Calculated properties

Compound	Space group	Case	Functional	Result	experiment
ZnMgO₂	P3m1	-	PET-OMAD-S (machine-learned potential)	volume 11.9 Å3/atom	-
TiLi₄S₄	I-42m	-	TASK	calculated direct gap Eg,dir 3.578 eV	-
YIrF₆	R-3	-	HSE06	calculated direct gap Eg,dir 4.458 eV	-
lead sulphide (PbS)	R3m	-	TASK	directional harmonic mean hole mass ⟨1/mh*⟩⁻¹ 0.672 m₀	PbS (Fm-3m): hole mass 0.1 m_e (approximate)
scheelite-type ScVO4	I41/a	-2.4% uniaxial strain along [110]	HSE06	unit-cell parameter c 10.69 Å; mass density 4.263 g cm⁻³; mean nearest-neighbour distance 1.791 Å; minimum first-shell coordination distance d_min of O 1.700 Å; longest O bond length in the first coordination shell 1.735 Å; average transverse strain 0.966 %	unstrained ScVO4 (I41/amd): density 3600 kg/m³
Ga₄Cu₃NiCa₂	P-4m2	-	PBEsol	volume 16.8 Å3/atom	-
GaAl4BP6	Cm	+3% uniaxial strain along [010]	GFN1-xTB (tight binding)	E_strain 5.711 meV/atom; uniaxial stress (tension positive) 2.994 GPa	-
rock-salt InP	Fm-3m	-1.5% biaxial strain in the (001) plane, other dimensions held	r2SCAN	N(E) within ~0.2 eV of EF 0.486 states/eV per atom; average Fermi velocity 7.078 10⁵ m/s; E_strain 6.475 meV/atom; mean biaxial stress (tension positive) -3.477 GPa	-
Ga₄Se₃S	Cm	+2.25% shear strain between [010] and [100]	r²SCAN+D3(BJ)	calculated direct gap Eg,dir 1.584 eV	-
Ga₂MgSe₂S₂	C2	-	PBEsol	ε(0) 9.3	-
ScZrTaO6	P-31c	-	r2SCAN	C13 112.7 GPa; C33 201.8 GPa; C44 95.06 GPa; νH 0.282; aggregate compressional wave velocity VP 6.941 km s⁻¹; aggregate shear-wave velocity VS 3.826 km s⁻¹	-
Sn₂NaTe₃	Immm	-	PET-OMat-S (machine-learned potential)	volume 31.9 Å3/atom	-